DFT results

According to transition-state theory on r²SCAN+rVV10, the reaction PH2C(CH3)3(g) → PHC(CH3)3* + H* (dissociative adsorption) at two neighbouring rebonded atoms at a step's foot (bare Si and bare Si) on otherwise H-covered Si(001)-2×1 with rebonded SB steps (4.73 nm² cell) (remark: this method missed its lab check on barriers) has a log10 k (s⁻¹) for barrier crossing from the adsorbed state, 400 °C of 12.1, a log10 k (s⁻¹) for barrier crossing from the adsorbed state, 600 °C of 12.3, a log10 k (s⁻¹) for barrier crossing from the adsorbed state, 800 °C of 12.4 and a log10 k (s⁻¹) for barrier crossing from the adsorbed state, 1000 °C of 12.5.